{"formula": "TiSnTaSe₆", "sg": "P3m1, no. 156", "case": "substitutional indium on the tin site (InSn), 1/4 substitution", "xc": "optB88-vdW", "electronic DOS in a window of about ±0.4 eV centered on the Fermi energy [states/eV per atom]": 0.424}
{"formula": "BaPbHfNbO₆", "sg": "F4̄3m, no. 216", "xc": "r2SCAN meta-GGA", "electronic DOS in a window of about ±0.4 eV centered on the Fermi energy [states/eV per atom]": 0.324, "ω_max(Γ) of the simulation cell [cm^-1]": 780.0}
{"formula": "CsCd₄P₃", "sg": "P4/mmm, no. 123", "xc": "r2SCAN meta-GGA", "unit-cell parameter a [Å]": 4.441, "lattice parameter c [Å]": 10.71}
{"formula": "ZrNb2CrC4", "sg": "R3m", "case": "(11-20) surface, 4.7 Å film", "xc": "r2SCAN meta-GGA", "remark": "doubtful", "workfunction [eV]": 3.91}
{"formula": "Zr₃S₂Te₂Se₂", "sg": "P1, no. 1", "xc": "r²SCAN+D3(BJ)", "average distance between Te and its 3 nearest neighbours [Å]": 2.908}
{"formula": "Pb₄SnSSe₄(100) slab", "sg": "I4/m, no. 87", "case": "9.5 Å thick film", "xc": "HSE06 hybrid DFT", "computed Eg [eV]": 1.43}
{"formula": "GaIn₅P₃Sb₃", "sg": "Pmm2, no. 25", "xc": "LAK", "directional harmonic mean hole mass ⟨1/mh*⟩⁻¹ [m_e]": 0.228}
{"formula": "LiFeSn₂O₆", "sg": "C2/c, no. 15", "xc": "HSE06 hybrid DFT", "remark": "not the ground state", "average volume per atom [Å³ per atom]": 12.1}
{"formula": "Co₂AlSi₂", "sg": "P3̄m1, no. 164", "case": "substitutional iridium on the cobalt site (IrCo), 1/18 substitution", "xc": "HSE06 hybrid DFT", "electronic DOS in a window of about ±0.4 eV centered on the Fermi energy [states/eV per atom]": 0.235}
{"formula": "La₂NiGaO₆", "sg": "C2/m, no. 12", "case": "neutral gallium vacancy (VGa), 40 atoms per supercell", "xc": "DFT (PBEsol)", "average outward displacement of the defect's nearest neighbors [Å]": 0.097, "largest displacement magnitude among host-lattice atoms [Å]": 0.268}
{"formula": "In₄S₅Br", "case": "sheet, closely spaced impurity pair", "xc": "DFT (PBEsol)", "remark": "doubtful: the reference from which the result counts may be unsound", "pair interaction energy (negative = attractive) [eV]": -0.182}
{"formula": "Pt₂Si₃", "sg": "P6₃/mmc, no. 194", "case": "substitutional iron on the silicon site (FeSi) (6-fold site), 4.17% Fe doping", "xc": "r2SCAN meta-GGA", "electronic DOS in a window of about ±0.4 eV centered on the Fermi energy [states/eV per atom]": 0.261, "spin polarization near the Fermi level [%]": 2.12, "total magnetic moment per cell [μB]": 3.348, "max. atomic spin moment ms [μB]": 3.339}